1. HfMn$_{2}$Ga$_{5}$ (C2/m, no. 12), Ta on the Hf site, 1/4 substitution: r2SCAN mean density of states in a window of roughly ±0.4 eV centred on E$_{F}$ 0.353 states/eV per atom, spin polarization near the Fermi level -11.29 %, total spin magnetic moment of the cell 24.04 Bohr magnetons, largest atomic spin magnetic moment 3.270 Bohr magnetons
2. Fe5Co2Pt2Ni (P4mm), (110) surface, 5.7 Å film: r2SCAN+rVV10 vacuum work function 4.93 eV
3. (10$\bar{1}$0) TiCu$_{3}$Al$_{2}$ surface (P6$_{3}$/mmc, no. 194), slab thickness = 10.6 Å: r2SCAN average nearest-neighbor distance ⟨d$_{NN}$⟩ 2.470 Å, slab thickness between the outermost nuclei 9.427 Å, min. internuclear distance 2.388 Å
4. (110) CrTaC$_{2}$ surface (P4/mmm, no. 123), slab thickness = 6.5 Å: r2SCAN+SOC (remark: doubtful: it includes the strain energy of another functional's geometry) specific surface energy 1.80 J m⁻²
5. zinc polonide (ZnPo) (F$\bar{4}$3m, no. 216), neutral Zn vacancy, Po-rich limit, 32-atom supercell: r2SCAN+D3(BJ)-ATM defect formation enthalpy ΔH$_{f}$ 0.97 eV
6. Sr$_{2}$CaPd$_{3}$Sb$_{4}$ (P$\bar{4}$m2, no. 115), neutral Sb vacancy (site 1 of 3), 30-atom supercell, referenced to the pure elements: r2SCAN+SOC (remark: doubtful: it includes the strain energy of another functional's geometry) defect formation enthalpy ΔH$_{f}$ 1.02 eV
7. FeNiSb$_{6}$ (C2/m, no. 12), neutral Sb interstitial, 32 atoms/cell: r2SCAN largest atomic shift in the host crystal 0.237 Å
8. PtNi$_{3}$Si$_{4}$ (P2$_{1}$/m, no. 11): r2SCAN+SOC mean density of states in a window of roughly ±0.4 eV centred on E$_{F}$ 0.278 states/eV per atom
9. Tl$_{2}$SiSe$_{3}$ (P$\bar{1}$, no. 2), neutral Se vacancy (site 1 of 3), 36 atoms/cell: r2SCAN (remark: doubtful: a label or description may not fit the structure that was computed) mean radial shift ⟨Δr⟩ of the defect's first neighbours (negative if inward) -0.383 Å
10. Ta3W2Mo (P2/m), (100) surface, 5.6 Å film: r2SCAN+SOC (remark: doubtful: it includes the strain energy of another functional's geometry) specific surface energy 3.43 J m⁻²
11. Ti$_{4}$Pt$_{3}$ (R$\bar{3}$, no. 148): PBEsol mean density of states in a window of roughly ±0.4 eV centred on E$_{F}$ 1.040 states/eV per atom
12. (101) Ta$_{5}$Rh$_{4}$Pt surface (P4/mmm, no. 123), slab thickness = 11.2 Å: HISS vacuum work function 4.04 eV